Calculated properties

Crystal & Space group & Theory & Heat of formation [eV per atom] \\
\hline
ordered Bi2Se0.5S2.5 & R-3m & r²SCAN+rVV10 & -0.41 \\